Computed values

formula; symmetry; system; functional; remark; result
hydroxylated α-Al2O3(0001) slab carrying 15.3 bridging OH groups per square nanometer of surface; -; Ga atom (bonded to C, and to O of the surface) of intact adsorbed GaMe, adsorption density 0.73 nm⁻²; PBEsol ΔSCF on r²SCAN+rVV10 geometries; not checked against measurements; core-level Ga 2p3/2 binding-energy shift (relative to Ga bonded to C in gaseous GaMe) -2.81 eV
AlN; F-43m; glide on (111) with slip vector 1/2[1-10], shuffle set; r²SCAN; -; modulus of the Burgers vector for this slip 3.090 angstrom
a-Si3N4 slab terminated by NH2 (4.3 nm⁻²) and NH (4.3 nm⁻²); -; "reaction Mo(CO)6 → Mo(CO)5* + CO at a full inhibitor layer of HCOOH (bound by HCOOH + NH2* → CHO2* + NH3; 4.3 per nm²), A = 1.16 nm² per cell"; r²SCAN+rVV10; "not checked against measurements; an unconfirmed saddle; its edge-sharing tetrahedra may be unusually reactive; one patch of a glass that a learned potential made; the slab has a lower form"; "transition-state level, with the zero of energy at the separated reactants 0.79 eV; E_TS − E_IS, with the adsorbed state as initial state (IS) 1.35 eV; ΔE‡ shift of the TS level by the inhibitor (inhibited − uninhibited, best site on each) 0.25 eV"
amorphous 4:1:1 indium-gallium-zinc oxide; -; "O atom (bonded to 4 In; 3.25 Å from the defect) at an O vacancy holding one H (charge +1; as H on metal; the missing O was bonded to 3 In and 1 Zn; nearest metals Zn at 1.9 Å, In at 2.1 Å, In at 2.2 Å, In at 2.4 Å and In at 3.6 Å)"; HSE06 on r²SCAN geometries; "such values missed their lab check; a learned potential made the glass"; NQCC C_Q for ¹⁷O -3.12 MHz
the reaction CH2CHCH* → CHCHCH* + H* on Si-terminated tetragonal WSi2(112); -; -; RPBE//rev-vdW-DF2; not checked against measurements; energy change of the surface reaction, each species adsorbed on its own 0.10 eV
vacuum-separated ZrO2 (101) slab containing 8 cation planes and constructed from the non-centrosymmetric orthorhombic structure (space group Pca2_1); -; polar along c, each face carrying 4 H2O per 37 Å² surface cell; r²SCAN+rVV10; "not checked against measurements; it may have no barrier to the lower form; some molecules are loosely bound and turn easily; sensitive to the arrangement of H; only metastable; the k-mesh can miss a band edge"; "electron affinity from the bulk CBM at the positive polar surface 0.23 eV; EA (bulk band edge, negative polar face) 3.14 eV"
BH3 on a clean germanium (100) surface, p(2×2) reconstruction with asymmetric (buckled) dimers; -; molecularly adsorbed at 0.78 per nm²; rev-vdW-DF2//r²SCAN+rVV10; the same calculation in r2SCAN+rVV10 missed its lab check; adsorption energy relative to ½ B2H6 -0.17 eV
C; Fd-3m; interstitial N, charge +1, C2 but nearly C2v symmetry; PBEsol at r²SCAN's lattice; -; defect bond length d_N-C (shortest) 1.262 angstrom